DFT results

According to PBEsol, WTiC2 (space group P-6m2) (remark: doubtful) has a DOS within ~0.2 eV of EF of 0.385 states/eV per atom.